First-principles data

1. monoclinic Y$_{2}$O$_{3}$ (#12), Y-site Pb (site 2 of 3), 1 of 12 replaced: mBEEF (remark: doubtful: it includes the strain energy of another functional's geometry) substitution energy E$_{sub}$ 7.9 eV
2. (101)-oriented Co$_{2}$TlSe$_{2}$ surface (#139), t$_{film}$ = 3.6 Å: GGA-PBEsol (remark: doubtful) net magnetic moment μ 0.2 μ_B/atom
3. (001)-oriented antiperovskite Sr$_{3}$GeO surface (#62), t$_{film}$ = 14.1 Å: GGA-PBEsol (remark: doubtful: the cell's symmetry or starting geometry may have kept it from a lower structure) surface energy 0.6 J/m2
4. Ni$_{5}$SnAs$_{2}$ (#71): r2SCAN meta-GGA mean density of states in a window of roughly ±0.2 eV centred on E$_{F}$ 0.637 states/eV per atom
5. LaAlTa$_{2}$O$_{8}$ (#8), neutral Al interstitial, 24-atom host supercell: GGA-PBEsol largest displacement magnitude among host-lattice atoms 0.810 angstrom
6. Mn$_{3}$Fe$_{4}$ (#146), Fe-site Pt (site 2 of 2), 1 of 20 replaced: r2SCAN meta-GGA (remark: doubtful: two programs disagree under PBEsol) substitution energy E$_{sub}$ -6.2 eV
7. Pd$_{9}$AgBi$_{2}$ (#123), neutral O interstitial, supercell size: 24 atoms, reference: pure elements: r2SCAN meta-GGA E$_{form}$ 0.9 eV
8. In$_{6}$AlP$_{3}$As$_{4}$ (#8), neutral missing P atom (site 2 of 3), 42-atom host supercell: r2SCAN meta-GGA average outward relaxation of the first-neighbor shell around the defect 0.246 angstrom, largest displacement magnitude among host-lattice atoms 0.307 angstrom
9. (001)-oriented Nb$_{2}$W$_{8}$Mo surface (#12), t$_{film}$ = 20.5 Å: r2SCAN+SOC work function Φ 3.9 eV
10. HfZr$_{4}$C$_{5}$ (#139), neutral C interstitial, 50-atom host supercell: r2SCAN meta-GGA (remark: doubtful) mean density of states in a window of roughly ±0.4 eV centred on E$_{F}$ 0.151 states/eV per atom
11. (11-20)-oriented HfZrB$_{4}$ surface (#191), t$_{film}$ = 6.3 Å: HISS+SOC (remark: doubtful: it includes the strain energy of another functional's geometry) surface energy 4.0 J/m2
12. La$_{2}$Ni$_{3}$P$_{4}$ (#115), neutral missing La atom, supercell size: 36 atoms, reference: pure elements: HSE06 hybrid DFT (remark: doubtful: it includes the strain energy of another functional's geometry) E$_{form}$ 5.7 eV
13. Y$_{2}$S$_{3}$ (#62), S-site As (5-fold site), 4.17% As-doped: DFT-LDA net magnetic moment of the simulation cell (spin only) 1 μB, largest atomic spin magnetic moment 0.241 μB
14. Zr$_{4}$TiPt (#38): r2SCAN meta-GGA E$_{form}$ -0.3 eV per atom
15. Nb10Mo (C2/m), (001) surface, 12.3 Å film: r2SCAN meta-GGA mean density of states in a window of roughly ±0.2 eV centred on E$_{F}$ 1.161 states/eV per atom
16. RhIn2 (Fm-3m), (111) surface, 10.9 Å film: optB88-vdW (remark: doubtful: it includes the strain energy of another functional's geometry) surface energy 0.9 J/m2
17. Y2HfIr3 (P4/mmm), Ag substituting for Ir (12-fold site), 1 in 27: r2SCAN+rVV10 (remark: doubtful) mean density of states in a window of roughly ±0.4 eV centred on E$_{F}$ 0.412 states/eV per atom
18. (010)-oriented Ag$_{2}$SnSe$_{3}$ surface (#36), t$_{film}$ = 11.0 Å: r2SCAN meta-GGA electron affinity χ 4.8 eV
19. Ra$_{2}$NaAg$_{3}$Si$_{2}$S$_{8}$ (#3): HSE12s median photon energy hν for optical transitions 7.333 eV
20. (11-20)-oriented Ni$_{3}$Cu$_{2}$Ga surface (#164), t$_{film}$ = 7.9 Å: DFT-LDA (remark: doubtful: it includes the strain energy of another functional's geometry) surface energy 2.1 J/m2
21. Hf$_{3}$Ti$_{3}$Al$_{2}$ (#47), Al-site Ge, 1 of 8 replaced: r2SCAN meta-GGA lattice parameter a 4.197 angstrom, unit cell dimension b 4.205 angstrom, lattice parameter c 8.282 angstrom, ⟨d$_{NN}$⟩ (dopant site, 12-fold coordination) 2.946 angstrom, change in average atomic volume -0.364 %
22. Ni$_{13}$Cu$_{3}$ (#38), Ni-site Co (site 2 of 7), 1 of 26 replaced: GGA-PBEsol mean density of states in a window of roughly ±0.4 eV centred on E$_{F}$ 1.397 states/eV per atom, degree of spin polarisation around E$_{F}$ -56.85 %, net magnetic moment of the simulation cell (spin only) 15.39 μB, largest atomic spin magnetic moment 1.766 μB
23. HfLi$_{2}$Au$_{2}$Hg (#8): vdW-DF-cx mean density of states in a window of roughly ±0.4 eV centred on E$_{F}$ 0.383 states/eV per atom
24. MoPt$_{5}$Cu$_{4}$ (#123): HSE06 hybrid DFT (remark: doubtful: it includes the strain energy of another functional's geometry) E$_{form}$ -0.2 eV per atom
25. YZrAs (#139): MGGAC mean density of states in a window of roughly ±0.2 eV centred on E$_{F}$ 0.852 states/eV per atom
26. CoSBr (#12), 2D sheet, 2-layer slab: HSE06 hybrid DFT electron affinity χ 4.5 eV
27. TiNiSi4 (C2/m), neutral Ni-on-Si antisite (next to 1 Ni, 3 Si and 3 Ti), 36-atom cell, from the pure elements: BEEF-vdW (remark: doubtful: it includes the strain energy of another functional's geometry) E$_{form}$ 0.2 eV
28. Fe2CoNi (Pmmm), (110) surface, 6.1 Å film: r2SCAN meta-GGA mean density of states in a window of roughly ±0.2 eV centred on E$_{F}$ 0.982 states/eV per atom, degree of spin polarisation around E$_{F}$ -74.54 %, largest atomic spin magnetic moment 2.982 μB
29. Hf$_{2}$Sb (#139): HSE06 hybrid DFT mean density of states in a window of roughly ±0.2 eV centred on E$_{F}$ 0.660 states/eV per atom, avg. Fermi velocity v$_{F}$ 3.506 10⁵ m/s
30. Hf$_{2}$Ge$_{3}$SiN$_{8}$ (#8), Ge-site Sb (3-fold site), 1 of 6 replaced: BLYP (remark: doubtful: it includes the strain energy of another functional's geometry) substitution energy E$_{sub}$ 1.6 eV
31. KLi$_{2}$ScSb$_{2}$ (#12): PET-OMat-S (machine-learned potential) mean atomic volume 26 Å³/atom
32. Ti$_{2}$Mn$_{2}$Co$_{2}$GaAl (#115), neutral Co antisite on the Ti site (site 2 of 2), supercell size: 32 atoms, reference: pure elements: r2SCAN meta-GGA (remark: doubtful) E$_{form}$ 0.7 eV